DFT results

At the DFT-PBEsol level, tetragonal K3In2Cl5 (I4/mmm) (on the lattice of K3In2Br5) (remark: without LO-TO splitting) shows a highest optical phonon frequency at Γ of 152 cm-1.

At the DFT-PBEsol level, monoclinic Hf2ZrTi3N6 (C2/m) (at 3 GPa) (remark: without LO-TO splitting) shows a highest optical phonon frequency at Γ of 570 cm-1.

According to PET-OMAD-S (machine-learned potential), Cd4S3Te (Cm) (-0.5% uniaxial strain along [100]) (remark: without LO-TO splitting) has a highest optical phonon frequency at Γ of 278 cm-1.

According to DFT (LDA), tetragonal Hf4AlPb (I422) (remark: without LO-TO splitting) has a highest optical phonon frequency at Γ of 381 cm-1.

At the DFT-PBEsol level, YScCu2O2Se2 (P4mm) (remark: without LO-TO splitting) shows a highest optical phonon frequency at Γ of 537 cm-1.

According to DFT-PBEsol, rhombohedral MnSiO3 (R-3) (-0.8% biaxial strain in the (0001) plane) (remark: without LO-TO splitting) has a highest optical phonon frequency at Γ of 769 cm-1.

According to DFT (r2SCAN), hexagonal Ti2Ge (P6_3/mmc) (remark: without LO-TO splitting) has a highest optical phonon frequency at Γ of 313 cm-1.

At the DFT (r2SCAN) level, monoclinic Ni4AgSb (C2/m) (remark: without LO-TO splitting) shows a highest optical phonon frequency at Γ of 246 cm-1.

At the PET-OMat-S (machine-learned potential) level, cubic Rb3NbSe4 (I-43m) (remark: without LO-TO splitting) shows a highest optical phonon frequency at Γ of 298 cm-1.

At the hybrid DFT (HSE06) level, RbLi2SbBr6 (R-3) (+1.6% biaxial strain in the (0001) plane, other dimensions held) (remark: without LO-TO splitting) shows a highest optical phonon frequency at Γ of 247 cm-1.

According to hybrid DFT (HSE06), tetragonal Li3NbO4 (I-42m) (remark: without LO-TO splitting) has a highest optical phonon frequency at Γ of 837 cm-1.

At the DFT-PBEsol level, rhombohedral Cd3Zn2Te5 (R3m) (remark: without LO-TO splitting) shows a highest optical phonon frequency at Γ of 186 cm-1.